Calculated properties

1. 4H-SiC, Cl(C)-P(Si) associate, 4H polytype, charge +1, Cs symmetry, local vibrational mode: the 3rd highest of 3, mostly of atoms other than the defect's P, in a phonon gap: HSE06 at r2SCAN's lattice (remark: its lab check passed, but had no case like this) harmonic wavenumber 680 cm-1
2. the reaction HCOOH* → HCO* + OH* on Mo(110) precovered with 1.1 PhMe per nm², 1.75 nm² cell: RPBE//rev-vdW-DF2 E_a from the adsorbed reactant 0.35 eV, E_a,rev (from separately adsorbed products) 1.72 eV
3. AlCl4 on Al/Ru-terminated RuAl(110): rev-vdW-DF2 (remark: some starts fell apart, so it may be short-lived) minimum bond length from adsorbed-species chlorine to surface ruthenium 2.53 angstrom, minimum bond length from adsorbed-species chlorine to surface aluminum 2.83 angstrom, longest Al-Cl bond length in the adsorbate 2.22 angstrom
4. AlOF (amorphous), ligand transfer F* + GeCl4 → Cl* + GeFCl3, which hands Cl to a top Al atom (originally bonded to 4 F and 2 O), 1.39 nm² supercell: ωB97M-V//r2SCAN+rVV10 (remark: not checked against measurements; one site of one small amorphous model; the starting site has a lower form) ΔE_ads before reaction (negative if bound) -0.56 eV, energy of the separated products relative to the separated reactants 0.38 eV, final-state energy before desorption, relative to the separated reactants -0.61 eV, ΔE_des of the gaseous product 0.99 eV